Computed values

With r2SCAN + T-matrix and Boltzmann transport, we obtain for nitrogen at an interstitial site in wurtzite ZnO in P6_3mc (defect conc. 1E20/cm3, q = +1, 2 unpaired e⁻, excl. free-carrier scattering) (remark: this method missed its lab check on dopants that give free carriers; the defect's scattering is probably a little low; leaves out scattering by the defect's spin or reorientation; rough, as an atom is too loosely held to be harmonic) an average inverse phonon lifetime due to defects at 1.5 THz of 1.8 ns⁻¹, an average inverse phonon lifetime due to defects at 2 THz of 10 ns⁻¹, an average inverse phonon lifetime due to defects at 3 THz of 56 ns⁻¹ and an average inverse phonon lifetime due to defects at 4 THz of 52 ns⁻¹.
Calculations on a Mn atom occupying a C lattice site in 4H-CSi (4H polytype, quasi-cubic (k) C site, charge +1, 2 unpaired electrons, Mn relaxed off the site, like an interstitial beside a vacancy, no free-carrier scattering, 1e20 defects/cm³) with PBEsol (partly with r2SCAN force constants) + T-matrix and Boltzmann transport (remark: the same calculation in r2SCAN missed its lab check on dopants that give free carriers; the defect's scattering is probably a little low; leaves out scattering by the defect's spin or reorientation; from a small supercell, whose images affect the defect strongly) yield an average inverse phonon lifetime due to defects at 2 THz of 0.84 ns⁻¹, an average inverse phonon lifetime due to defects at 3 THz of 7.9 ns⁻¹, an average inverse phonon lifetime due to defects at 4 THz of 190 ns⁻¹, an average inverse phonon lifetime due to defects at 6 THz of 200 ns⁻¹, an average inverse phonon lifetime due to defects at 8 THz of 180 ns⁻¹ and an average inverse phonon lifetime due to defects at 12 THz of 150 ns⁻¹.
With PBEsol (partly with r2SCAN force constants) + T-matrix and Boltzmann transport, we obtain for Sr on Ga's site in ZnInGaO4 in R3m (ordered model, charge -1, no free-carrier scattering, 1e20 defects/cm³) (remark: the same calculation in r2SCAN missed its lab check on dopants that give free carriers; the defect's scattering is probably a little low; the real, disordered material conducts heat much less well) an average inverse phonon lifetime due to defects at 0.5 THz of 0.031 ns⁻¹, an average inverse phonon lifetime due to defects at 1 THz of 0.65 ns⁻¹, an average inverse phonon lifetime due to defects at 1.5 THz of 6.2 ns⁻¹, an average inverse phonon lifetime due to defects at 2 THz of 160 ns⁻¹, an average inverse phonon lifetime due to defects at 3 THz of 67 ns⁻¹ and an average inverse phonon lifetime due to defects at 4 THz of 71 ns⁻¹.